Compound	Method	Centroid of the occupied Cs p-projected density of states [eV]	Energy of the F p band bottom relative to the Cs p band top [eV]
hexagonal elpasolite Cs2NaAlF6	r2SCAN meta-GGA	-4.29	-0.52